First-principles data

dimagnesium iron hexahydride (space group Fm$\bar{3}$m) by r2SCAN -> computed electronic band gap 2.5 eV
LiTi$_3$S$_4$ (space group P$\bar{3}$m1) by r2SCAN -> computed electronic band gap 0.0 eV
Li$_4$Be$_2$P$_2$S (space group P$\bar{3}$m1) by HSE06+D3 -> computed electronic band gap 1.9 eV
ordered In$_{0.25}$Ga$_{0.75}$As (space group I$\bar{4}$2m) by HSE06 -> computed electronic band gap 1.0 eV [lab value: In0.25Ga0.75As (alloy, F-43m): band gap = 1.18 eV (film, strained on GaAs, optical measurement)]
Er$_4$Pt$_3$Ga (space group Pmm2) by r2SCAN (remark: 4f levels left out) -> computed electronic band gap 0.0 eV
ordered Ge$_{0.75}$Si$_{0.25}$ (space group P$\bar{4}$m2) by HSE06 -> computed electronic band gap 0.9 eV
NaSbSe$_2$ (space group R$\bar{3}$m) by an optimally tuned hybrid with spin-orbit coupling -> computed electronic band gap 1.1 eV [lab value: NaSbSe2 (Fm-3m): band gap = 1.3 eV (298 K, approximate)]
low quartz (silicon(IV) oxide) by HSE06 -> computed electronic band gap 7.7 eV [lab value: band gap = 9.0 eV (quartz, approximate)]
K2CaSiS4 (space group Pc) by HSE06 -> computed electronic band gap 4.1 eV
VTeCl$_3$OF$_4$ (space group Cm) by r2SCAN+rVV10 -> computed electronic band gap 2.8 eV
BaGe$_2$Te$_5$ (space group I$\bar{4}$2m) by G0W0 with spin-orbit coupling -> computed electronic band gap 1.7 eV
chalcopyrite CdSnP2 (space group I-42d) by DD-r2SCANH with spin-orbit coupling -> computed electronic band gap 1.2 eV [lab value: band gap = 1.17 eV (chalcopyrite, direct, lowest interband transition A)]
Dy$_2$MgTiO$_6$ (space group R3m) by r2SCAN (remark: 4f levels left out) -> computed electronic band gap 0.1 eV
osmium sesquisilicide (space group Pbcn) by HSE06 -> computed electronic band gap 1.4 eV [lab value: band gap = 2.3 eV (direct, approximate)]
Zn$_2$HfTiN$_4$ (space group Pmn2$_1$) by DD-RSH-CAM with spin-orbit coupling -> computed electronic band gap 4.2 eV
CrB-type HfAl by r2SCAN -> computed electronic band gap 0.0 eV
Li5SbO5 (space group C2/m) by DD-r2SCANH with spin-orbit coupling -> computed electronic band gap 6.8 eV
ZnThN2 (space group Pnma) by HSE06 -> computed electronic band gap 2.9 eV
YBi7Mo4O24 (space group P1) by HSE06 -> computed electronic band gap 3.3 eV
2H-molybdenum(IV) sulfide by G0W0 with spin-orbit coupling -> computed electronic band gap 1.4 eV
Cs$_2$Pb$_2$O$_3$ (space group I2$_1$3) by r2SCAN -> computed electronic band gap 2.1 eV
sodium aluminum dioxide (space group P2$_1$/c) by PBEsol -> computed electronic band gap 3.6 eV
KLaAl$_4$Si$_4$ (space group P$\bar{3}$m1) by r2SCAN -> computed electronic band gap 0.0 eV
BeB$_2$S$_4$ (space group I$\bar{4}$) by GW (G0W0@r2SCAN) -> computed electronic band gap 3.8 eV